Simulation summary

Pt(111)/La₂O₂S(011̄1) | r²SCAN+rVV10 (remark: this method failed a lab check: work of separation) | work of separation: 1.56 J/m²
Nb₂PS in Imm2 | DFT-r2SCAN | mass that the first step takes up as Al: 2.2 %